Computed values

compound; symmetry; case; theory; result
CsGeBi; C222₁, No. 20; temperature: 300; Boltzmann equation in PET-MAD, on a structure that the potential relaxed and DFT didn't; mean width of the phonons, as a share of their frequency, at 300 K by the Boltzmann equation in a learned potential 8.10 %
Al₄SiTe₄; I-4, No. 82; -; HSEsol, of the electrons alone, at long wavelengths; "birefringence 0.013; refractive index 2.816"
ScZr3N; Pm-3m; -; DFT-r2SCAN; "spin polarisation of the current, negative for the minority spin 0.00 %; lowest plasma frequency of any direction 3.37 eV; highest plasma frequency of any direction 3.37 eV; resistivity times mean free path 13.8 10⁻¹⁶ Ω m²; resistivity times mean free path, along the best axis 13.8 10⁻¹⁶ Ω m²; resistivity times mean free path, along the worst axis 13.8 10⁻¹⁶ Ω m²"
SiCF₈; P-43m, No. 215; -; DFT-HSE06; computed least direct gap 10.55 eV
Sn₁₅Pt₁₆S₁₇; R3, No. 146; -; DFT-r2SCAN; net moment 0.00 μB per atom
Au₂Ag₃; I4/mmm, No. 139; -; r2SCAN+rVV10; "shear modulus 32 GPa; Young's modulus 89 GPa"
La₂SrSi₂S₂; R-3m, No. 166; spin-orbit: if heavy; DFT-r2SCAN; "phonon-limited resistivity at 300 K along the best direction in r2SCAN, with any correction for spin-orbit coupling 23.02 μΩ cm; ratio of the highest to the lowest resistivity by direction in r2SCAN, with any correction for spin-orbit coupling 63.68; phonon-limited resistivity at 77 K by Ziman's formula in r2SCAN, with any correction for spin-orbit coupling 3.92 μΩ cm; rise of the phonon-limited resistivity with temperature at 300 K in r2SCAN, with any correction for spin-orbit coupling 0.397 % per K; Drude lifetime of the electrons at 300 K in r2SCAN, with any correction for spin-orbit coupling 9.9 fs; plasma energy in r2SCAN, with any correction for spin-orbit coupling 3.79 eV"
Rh₂PtNiO₆; R3, No. 146; -; r2SCAN+U; "shear modulus 99 GPa; Young's modulus 259 GPa"
CdLu₃O; Pm-3m, No. 221; -; DFT-r2SCAN; "density 10.92 g/cm³; energy above competing phases 49 meV/atom; cohesive energy 4.75 eV/atom; states at Fermi level 0.37 per eV per atom"
alpha-Mg₃As₂; -; -; r2SCAN+rVV10; net moment 0.00 μB per atom
GaInPtCa₂As₃; P-6m2, No. 187; (21-30) facet; r2SCAN+rVV10; surface energy 1.03 J/m²
hexagonal GeSb₂Te₄; R-3m, No. 166; -; rev-vdW-DF2; volume 31.1 Å³ per atom
ZnGa2SiN4; I-42m; -; DFT-r2SCAN; net moment 0.00 μB per atom
MgSi₂P₂Cl₂; R-3m, No. 166; -; r2SCAN+rVV10; "shear modulus 23 GPa; Young's modulus 56 GPa"
Sn3W2O9; P21/c; -; TASK; computed excess of the least direct gap over the band gap in TASK 0.02 eV
Cr₁₁Rb₈Cs₂Te₁₆; Cm, No. 8; -; DFT-r2SCAN; energy of formation -0.73 eV per atom